Computed values

DFT-HSE06 predicts that Cr(SO4)F (I-4) has a decrease in HSE06 Eg on switching to the FM configuration of 0.84 eV and a HSE06 band gap in the ferromagnetic state of 3.62 eV.
DFT-HSE06 predicts that nickel metaborate (C2/c) has a decrease in HSE06 Eg on switching to the FM configuration of 0.30 eV and a HSE06 band gap in the ferromagnetic state of 5.04 eV.
DFT-HSE06 predicts that O3-sodium chromite has a decrease in HSE06 Eg on switching to the FM configuration of 0.49 eV and a HSE06 band gap in the ferromagnetic state of 4.40 eV.
DFT-HSE06 gives ferric phosphate (Cmcm) a decrease in HSE06 Eg on switching to the FM configuration of 0.83 eV and a HSE06 band gap in the ferromagnetic state of 2.56 eV.
DFT-HSE06 predicts that lanthanum vanadite (C2/c) has a decrease in HSE06 Eg on switching to the FM configuration of 0.49 eV and a HSE06 band gap in the ferromagnetic state of 2.29 eV.
DFT-HSE06 predicts that eldfellite (sodium iron(III) sulfate) has a decrease in HSE06 Eg on switching to the FM configuration of 0.21 eV and a HSE06 band gap in the ferromagnetic state of 3.29 eV.
DFT-HSE06 gives cubic perovskite potassium nickel trifluoride a decrease in HSE06 Eg on switching to the FM configuration of 0.96 eV and a HSE06 band gap in the ferromagnetic state of 5.24 eV.
DFT-HSE06 gives KVBr3 (R-3c) a decrease in HSE06 Eg on switching to the FM configuration of 0.49 eV and a HSE06 band gap in the ferromagnetic state of 3.38 eV.
DFT-HSE06 predicts that CsCr5S8 (C2/m) has a decrease in HSE06 Eg on switching to the FM configuration of 0.34 eV and a HSE06 band gap in the ferromagnetic state of 1.73 eV.
DFT-HSE06 predicts that LiMnF5 (I-4) has a decrease in HSE06 Eg on switching to the FM configuration of 0.78 eV and a HSE06 band gap in the ferromagnetic state of 3.10 eV.
DFT-HSE06 gives Cs2NaFeF6 (Fm-3m) a decrease in HSE06 Eg on switching to the FM configuration of 0.01 eV and a HSE06 band gap in the ferromagnetic state of 5.30 eV.
DFT-HSE06 predicts that CsFeF3 (Cmmm) has a decrease in HSE06 Eg on switching to the FM configuration of 0.70 eV and a HSE06 band gap in the ferromagnetic state of 3.48 eV.
DFT-HSE06 gives CsCrF3 (P4/mmm) a decrease in HSE06 Eg on switching to the FM configuration of 1.06 eV and a HSE06 band gap in the ferromagnetic state of 2.24 eV.
DFT-HSE06 gives NiPoF6 (R-3) a decrease in HSE06 Eg on switching to the FM configuration of 0.50 eV and a HSE06 band gap in the ferromagnetic state of 5.08 eV.
DFT-HSE06 gives LiFeF4 (Cmmm) a decrease in HSE06 Eg on switching to the FM configuration of 0.56 eV and a HSE06 band gap in the ferromagnetic state of 4.21 eV.
DFT-HSE06 gives Cs2FeSnF6 (Immm) a decrease in HSE06 Eg on switching to the FM configuration of 0.00 eV and a HSE06 band gap in the ferromagnetic state of 3.75 eV.
DFT-HSE06 predicts that Ni2(BO3)(BrO3) (R3) has a decrease in HSE06 Eg on switching to the FM configuration of 0.42 eV and a HSE06 band gap in the ferromagnetic state of 4.12 eV.
DFT-HSE06 predicts that Rb2FeAuF6 (I4/m) has a decrease in HSE06 Eg on switching to the FM configuration of 0.14 eV and a HSE06 band gap in the ferromagnetic state of 3.03 eV.
DFT-HSE06 gives K3FeF6 (R-3) a decrease in HSE06 Eg on switching to the FM configuration of 0.10 eV and a HSE06 band gap in the ferromagnetic state of 5.34 eV.
DFT-HSE06 predicts that manganese fluorosilicate (R-3) has a decrease in HSE06 Eg on switching to the FM configuration of 0.31 eV and a HSE06 band gap in the ferromagnetic state of 6.62 eV.
DFT-HSE06 gives SmTbMn2O6 (Pmc21) (remark: 4f levels left out) a decrease in HSE06 Eg on switching to the FM configuration of 0.85 eV and a HSE06 band gap in the ferromagnetic state of 1.75 eV.
DFT-HSE06 gives Cs2MnCl4 (I4/mmm) a decrease in HSE06 Eg on switching to the FM configuration of 0.92 eV and a HSE06 band gap in the ferromagnetic state of 4.43 eV.
DFT-HSE06 gives RbCr5S8 (C2/m) a decrease in HSE06 Eg on switching to the FM configuration of 0.28 eV and a HSE06 band gap in the ferromagnetic state of 1.76 eV.
DFT-HSE06 gives RbFeF3 (Cmmm) a decrease in HSE06 Eg on switching to the FM configuration of 0.74 eV and a HSE06 band gap in the ferromagnetic state of 3.37 eV.
DFT-HSE06 gives barium iron tantalate (Fm-3m) a decrease in HSE06 Eg on switching to the FM configuration of 0.54 eV and a HSE06 band gap in the ferromagnetic state of 2.90 eV.
DFT-HSE06 gives Rb3CrF6 (Fm-3m) a decrease in HSE06 Eg on switching to the FM configuration of 0.03 eV and a HSE06 band gap in the ferromagnetic state of 6.04 eV.
DFT-HSE06 predicts that K2AuCrF6 (I4/mmm) has a decrease in HSE06 Eg on switching to the FM configuration of 0.20 eV and a HSE06 band gap in the ferromagnetic state of 3.26 eV.
DFT-HSE06 predicts that RbCrF4 (P4/mbm) has a decrease in HSE06 Eg on switching to the FM configuration of 0.64 eV and a HSE06 band gap in the ferromagnetic state of 4.36 eV.
DFT-HSE06 predicts that Cs2TlFeF6 (Fm-3m) has a decrease in HSE06 Eg on switching to the FM configuration of 0.29 eV and a HSE06 band gap in the ferromagnetic state of 3.64 eV.
DFT-HSE06 predicts that MgMnF4 (P2/c) has a decrease in HSE06 Eg on switching to the FM configuration of 0.27 eV and a HSE06 band gap in the ferromagnetic state of 5.22 eV.
DFT-HSE06 gives cesium hexafluoromanganate(IV) (Fm-3m) a decrease in HSE06 Eg on switching to the FM configuration of 0.14 eV and a HSE06 band gap in the ferromagnetic state of 5.57 eV.
DFT-HSE06 predicts that Cs2MnCl6 (Fm-3m) has a decrease in HSE06 Eg on switching to the FM configuration of 0.14 eV and a HSE06 band gap in the ferromagnetic state of 2.09 eV.